First-principles data

According to DFT (r2SCAN), CaAl9ZrO15(BO3) (P63/m) (at 300 K) has a lattice thermal conductivity along the a axis of 5.4 W/m-K, a lattice contribution to the b-axis thermal conductivity of 5.4 W/m-K and a c-axis phonon thermal conductivity kph of 8.3 W/m-K.
According to HSE06+SOC, CB electrons in C1 Cd1 F1 K1 O3 (P6̄c2) has a (PF/τ)_max (300 K) of 3.1 ×10¹⁰ W/(m K² s), a (PF/τ)_max (600 K) of 8.8 ×10¹⁰ W/(m K² s) and a (PF/τ)_max (900 K) of 16 ×10¹⁰ W/(m K² s).
According to hybrid DFT (HSE06), NpI₃ (neptunium(III) iodide) (Cmcm) has a clamped-ion dielectric permittivity ε(∞) of 5.40, a real part of the refractive index of 2.32, a linear birefringence of 0.374, a sub-bandgap reflectance of 0.159 and a clamped-ion polarisability of 21.4 Å³ per formula unit.
At the DFT (r2SCAN) level, SrAlGeF (P4/nmm) (at 600 K) shows a median vg of heat-carrying phonons along the κ_max direction of 1.8 km s⁻¹ and a τ_median of heat carriers along the axis of largest κ of 2.8 ps.
At the DFT (r2SCAN) level, K1 S4 Si1 Yb1 (P2₁) shows an rms vibrational amplitude of potassium along a single axis at T = 298 K of 0.171 Å, an rms vibrational amplitude of ytterbium along a single axis at T = 298 K of 0.105 Å, an rms vibrational amplitude of silicon along a single axis at T = 298 K of 0.102 Å and an rms vibrational amplitude of sulfur along a single axis at T = 298 K of 0.116 Å.
At the DFT (r2SCAN) level, Na4TlIn3O8 (R-3m) (remark: without LO-TO splitting) shows a highest-frequency Γ mode without LO–TO splitting of 499 cm-1.
According to DFT (r2SCAN), triclinic tungstia (P1̄) (600 K) has a lattice thermal conductivity along the a axis of 4.8 W/m-K, a lattice contribution to the b-axis thermal conductivity of 3.8 W/m-K and a c-axis phonon thermal conductivity kph of 3.1 W/m-K.
According to DFT (r2SCAN), IO₂F (iodine dioxide fluoride) (P2₁2₁2₁) has a refractive index for light polarized along the a axis of 1.924, a nb of 2.125 and a nc of 2.030.